| compound | space group | system | lab value | theory | remark | result |
|---|---|---|---|---|---|---|
| BaSe4W | I4_1/amd | - | - | DFT (r2SCAN) | - | density 4.823 g/cm³; average distance from each atom to its closest neighbor 2.481 Å; cell length a 10.32 Å; unit-cell parameter c 8.236 Å; mean first-shell distance at the Se site 2.312 Å |
| BiIn4Sb3 | P-43m | - | - | PET-OMAD-S (machine-learned potential) | - | B_0 39 GPa |
| V4Ni | C2/m | +3% biaxial strain in the (001) plane | - | DFT (r2SCAN) | - | first-shell Ni bond distance (max.) 2.958 Å; strain component in the direction normal to (001) -2.594 % |
| F6NaRbZn | P312 | - | - | hybrid DFT (HSE06) | - | volume per atom 18.1 Å^3/atom |
| TaS2 (tantalum(IV) sulfide) | R-3m | uniaxially strained by -2.4% along [1-100], zero transverse strain | - | r2SCAN+SOC | - | DOS within ~0.2 eV of E_F 0.478 states/eV per atom; mean magnitude of the group velocity on the Fermi surface 5.464 10⁵ m/s |
| CuGe | P6_3/mmc | - | - | optB88-vdW | - | DOS within ~0.2 eV of E_F 0.355 states/eV per atom |
| AgCuGeSe4Zn | I-4 | - | - | PET-OMat-S (machine-learned potential) | without LO-TO splitting | highest Γ-point phonon frequency 234 cm^-1 |
| CGeLaSiW2 | P4mm | - | - | DFT (r2SCAN) | - | DOS within ~0.4 eV of E_F 0.389 states/eV per atom; maximum zone-centre phonon frequency ω_max of the modelled cell 732.2 cm^-1; alloy formation enthalpy from the P4/mmm parent compounds LaW2Si2C and LaW2Ge2C -7.653 meV/atom |
| Al2AsP | Pmc2_1 | +0.5% strain applied along the [100] axis | - | GFN1-xTB (tight binding) | - | E(ε) − E(0) 0.151 meV/atom; uniaxial tensile stress (negative in compression) 0.451 GPa |
| Cl6Cs2KLu | Fm-3m | - | - | PET-OMat-S (machine-learned potential) | - | volume per atom 35.4 Å^3/atom |
| HgPb2S2Se | P-3m1 | - | - | DFT (PBEsol) | - | lowest optical phonon frequency at Γ (imaginary shown as negative) 46.54 cm^-1 |
| CdI2-type titanium ditelluride | - | +1.5% shear deformation between [1-100] and [11-20] | - | rVV10 | - | lowest optical phonon frequency at Γ (imaginary shown as negative) 94.85 cm^-1 |
| Mo4NbTa | Cmmm | - | - | DFT (r2SCAN) | - | total EPC strength λ 0.203; electronic mean free path ℓ at 300 K 22.13 nm |
| Cd2HgMgTe4 | P3m1 | - | - | PET-MAD-S 1.6+D3(BJ) (machine-learned potential) | - | B_0 40 GPa |
| Mg2NaP2Rb | P4mm | - | - | DFT (PBEsol) | doubtful | static ε_r 14.1 |
| GeP2 (germanium diphosphide) | Pa-3 | under 4 GPa | - | hybrid DFT (HSE06) | - | volume per atom 16.7 Å^3/atom |
| InB4P3As2 | Imm2 | - | - | DFT (r2SCAN) | - | volume per atom 14.8 Å^3/atom |
| TiS2 (titanium(IV) sulfide) | P6_3mc | +2.4% (0001) biaxial strain, out-of-plane dimension fixed | - | r2SCAN+D3(BJ) | - | E(ε) − E(0) 12.32 meV/atom; average in-plane stress (σ_xx + σ_yy)/2 (tensile > 0) 4.046 GPa |
| Ca2Ag3La | P4/mmm | - | - | hybrid DFT (HSE06) | - | calculated VBM–CBM gap 0.00 eV |
| Cu3Ge2Ni4 | P-3m1 | - | - | DFT-LDA | doubtful: it includes the strain energy of another functional's geometry | formation energy per atom -0.19 eV/atom |
| Br3CdPZn2 | Pm | - | - | DFT (PBEsol) | - | lowest optical phonon frequency at Γ (imaginary shown as negative) 36.29 cm^-1; relative permittivity ε_r (electronic contribution, averaged over directions) 5.125; polarization-averaged long-wavelength refractive index 2.264 |
| CuPSe | Pnma | - | - | hybrid DFT (HSE06) | - | calculated VBM–CBM gap 0.00 eV |
| rock-salt sodium bromide | - | under 6 GPa | NaBr (NaCl structure, Fm-3m) at ambient pressure: density = 3.2 g/cm³; NaBr (rock salt, Fm-3m) at ambient pressure: a = 5.95 Å (X-ray diffraction) | DFT (PBEsol) | - | cell length a 5.583 Å; density 3.928 g/cm³; average distance from each atom to its closest neighbor 2.791 Å; distance from sodium to the closest atom in its first coordination shell 2.791 Å; first-shell Na bond distance (max.) 2.791 Å; change in cell volume -16.49 % |
| GeMo3SnW3 | R3 | - | - | PET-MAD-S 1.6 (machine-learned potential) | - | formation energy per atom 0.13 eV/atom |
| Al4P2AsSb | Pmm2 | - | - | PET-OMAD-S+D3(BJ) (machine-learned potential) | - | B_0 74 GPa |
| GaGeK | P6_3/mmc | - | - | PET-MAD-S 1.6+D3(BJ) (machine-learned potential) | - | lowest optical phonon frequency at Γ (imaginary shown as negative) 45.23 cm^-1 |
| ScTaB4 | Immm | - | - | DFT-LDA | doubtful: it includes the strain energy of another functional's geometry | formation energy per atom -0.98 eV/atom |
| Pb3MgSe4 | R-3m | - | - | PET-MAD-S 1.6 (machine-learned potential) | - | lowest optical phonon frequency at Γ (imaginary shown as negative) 35.93 cm^-1; lattice thermal conductivity (κ_xx + κ_yy + κ_zz)/3 at 300 K 0.900 W/(m K); κ_ph(300 K) perpendicular to the c axis 0.852 W/(m K); c-axis lattice thermal conductivity at 300 K 0.997 W/(m K); isotopically pure lattice thermal conductivity κ_pure at 300 K, averaged over x, y and z 0.902 W/(m K) |
| Ca2PdSi | Amm2 | - | - | DFT (r2SCAN) | - | density 3.590 g/cm³; average distance from each atom to its closest neighbor 2.687 Å; cell length a 4.362 Å; cell parameter along the b axis 4.570 Å; unit-cell parameter c 9.959 Å; average Pd-site bond length (2 nearest neighbors) 2.384 Å |
| CsFr3H4Pt2 | Amm2 | +1.5% equibiaxial strain in (100) | - | DFT (r2SCAN) | - | E(ε) − E(0) 1.177 meV/atom; average in-plane stress (σ_xx + σ_yy)/2 (tensile > 0) 0.450 GPa |
| NbSi2Zr | P2_1/m | - | - | r2SCAN+SOC | - | DOS within ~0.2 eV of E_F 0.440 states/eV per atom |
| BaCa2O2SrTe2 | P3m1 | - | - | DFT-LDA | - | formation energy per atom -2.18 eV/atom |